DFT results

With HSE, we obtain for rhombohedral Ca2BiIO6 in R3 a theoretical bandgap of 2.85 eV.

With PBEsol+D3(BJ), we obtain for orthorhombic GaAlPSb in Pmm2 (remark: doubtful: it includes the strain energy of another functional's geometry) an E_f of -0.17 eV per atom.

With HSE, we obtain for orthorhombic TiRu2AgAl2 in Cmmm a mean atomic volume of 14.2 Å^3/atom.

Calculations on orthorhombic CdBe4S2Se3 in Imm2 with PET-MAD-S 1.6 (machine-learned potential) yield an E_f of -0.96 eV per atom.

Calculations on AgLiHgSiTe4 in I-4 with PBEsol+D3(BJ) (remark: without LO-TO splitting) yield a highest-frequency Γ mode without LO–TO splitting of 383 cm⁻¹.

Calculations on orthorhombic Hf2TaNbGe2 in Immm with mBEEF yield a theoretical bandgap of 0.00 eV.

With AM05, we obtain for orthorhombic TiNbSi2 in Immm (remark: doubtful: it includes the strain energy of another functional's geometry) an E_f of -0.57 eV per atom.

With HSEsol, we obtain for monoclinic Ti2HgI3Br in Cm (remark: doubtful: it includes the strain energy of another functional's geometry) a formation energy referenced to the C2/m phases of Ti2HgBr4 and Ti2HgI4 of 11.04 meV/atom.